Compound, System, Functional, Remark, Adsorption energy before reaction (negative if bound) [eV], "net reaction energy including product desorption, from separated reactants to separated products [eV]", "Energy of reaction from isolated reactants to isolated products, at the best site identified [eV]", "ΔE_rxn from the separated reactants to the adsorbed products, prior to desorption [eV]", Product desorption energy [eV]
α-cristobalite SiO2(101) with 4.9 single silanols per nm², "reaction O-Ni(C5H5)* + H2 → O-NiH* + CpH (co-reactant's ligand exchange; following O-H* + NiCp2 → O-Ni(C5H5)* + CpH; the grafted Ni is bonded to one O of the surface), 1.63 nm² cell", r2SCAN+rVV10, not checked against measurements, -0.08, 1.64, 1.53, -0.05, 1.68